Calculated properties

| formula | symmetry | system | theory | remark | result | experiment |
|---|---|---|---|---|---|---|
| MoW2Ta | #47 | - | DFT-PBEsol | - | volume 16 Å³/atom | - |
| WHfO5 | #25 | (001)-plane biaxial strain: -1% | HSE06@PBE | - | calculated smallest direct gap 1.058 eV | - |
| CsSrCl3 | Cmcm | +1.5% biaxial strain in the (100) plane, other dimensions held | DFT-PBEsol | - | mean distance to the nearest neighbour 2.993 Å; shortest distance from Cl to its first shell of neighbours 2.870 Å; longest distance from Cl to its first shell of neighbours 2.898 Å | - |
| AlF3 | #167 | lattice parameters set to FeF3 values | DFT-r2SCAN | doubtful: a control may not isolate what it is meant to, or may not be quite as described | calculated band gap 8.1 eV | AlF3 (amorphous): band gap 11.0 eV (film) |